| Compound | Symmetry | Case | Functional | Remark | Result |
|---|---|---|---|---|---|
| AlInSrTe4 | P4/nbm | - | DFT-r2SCAN | - | atomic volume 35.8 Å³/atom |
| Ca2Pd3 | P4/mbm | (100) surface, 10.5 Å film | DFT-r2SCAN | - | work function Φ 3.04 eV |
| Y2La2Ge2O(100) surface | I4/mmm | 9.1 Å film | HISS | doubtful: it includes the strain energy of another functional's geometry | E_surf 1.05 J/m² |
| VNb4Si3 | C2/c | neutral Si vacancy (next to 8 Nb and 2 V), 32-atom cell, from the pure elements | PET-OMat-S (machine-learned potential) | - | formation energy E_f 3.98 eV |